We ran r2SCAN+rVV10 on a Si atom (in C3H10NOSi; bonded to O, N and C, and to O of the surface) of the adsorbed product of the step O-SiMe2(NMe2)* + H2O → O-SiMe(NMe2)(OH)* + CH4 (earlier: SiMe2(NMe2)2 binds at O-H and loses NMe2 as HNMe2) on OH-terminated α-cristobalite SiO2(101) bearing 4.9 single Si–OH groups per square nanometer (adsorbed at an areal density of 0.61/nm²) (remark: the product may have lower forms) and found that its bonded Si–O distance is 1.65 angstrom, its bonded Si–N distance is 1.73 angstrom, its bonded Si–C distance is 1.84 angstrom, its Si(adsorbate)-O(surface) bond distance is 1.62 angstrom and its height h above the top non-H atom of the adsorbate-free slab is 1.4 angstrom.